Calculated properties

- Hf3Mn [Immm]: DFT-r2SCAN (remark: metallic, and in good metals electrons carry most of the heat) bulk-to-shear modulus ratio 1.75, P-wave velocity VP 4.23 km/s, shear sound velocity 2.41 km/s, average acoustic velocity 2.68 km/s, Debye temperature 299 K, minimum lattice thermal conductivity 0.71 W/(m K)
- CuGaTeS [Cc, no. 9]: DFT-r2SCAN bulk-to-shear modulus ratio 2.04, P-wave velocity VP 4.55 km/s, shear sound velocity 2.48 km/s, average acoustic velocity 2.77 km/s, Debye temperature 291 K, minimum lattice thermal conductivity 0.66 W/(m K)
- Mg2PdF8 [C2/m, no. 12]: DFT-r2SCAN bulk-to-shear modulus ratio 2.46, P-wave velocity VP 5.50 km/s, shear sound velocity 2.82 km/s, average acoustic velocity 3.16 km/s, Debye temperature 416 K, minimum lattice thermal conductivity 1.2 W/(m K)
- C14H16CuN8O10 [P-1, no. 2]: r2SCAN+rVV10 bulk-to-shear modulus ratio 2.31, P-wave velocity VP 4.78 km/s, shear sound velocity 2.50 km/s, average acoustic velocity 2.80 km/s, Debye temperature 398 K, minimum lattice thermal conductivity 1.2 W/(m K)
- Y4Mo4O11 [Pbam, no. 55]: r2SCAN+U bulk-to-shear modulus ratio 2.24, P-wave velocity VP 5.99 km/s, shear sound velocity 3.17 km/s, average acoustic velocity 3.54 km/s, Debye temperature 446 K, minimum lattice thermal conductivity 1.2 W/(m K)
- Mn2Co4GaSn [R-3m, no. 166]: DFT-r2SCAN (remark: metallic, and in good metals electrons carry most of the heat) bulk-to-shear modulus ratio 1.85, P-wave velocity VP 5.79 km/s, shear sound velocity 3.25 km/s, average acoustic velocity 3.62 km/s, Debye temperature 466 K, minimum lattice thermal conductivity 1.3 W/(m K)
- EuZn2 [Imma, no. 74]: DFT-r2SCAN (remark: metallic, and in good metals electrons carry most of the heat) bulk-to-shear modulus ratio 2.56, P-wave velocity VP 3.15 km/s, shear sound velocity 1.60 km/s, average acoustic velocity 1.79 km/s, Debye temperature 191 K, minimum lattice thermal conductivity 0.46 W/(m K)
- K2PdC2 [P-3m1, no. 164]: DFT-r2SCAN bulk-to-shear modulus ratio 2.32, P-wave velocity VP 4.51 km/s, shear sound velocity 2.36 km/s, average acoustic velocity 2.64 km/s, Debye temperature 273 K, minimum lattice thermal conductivity 0.62 W/(m K)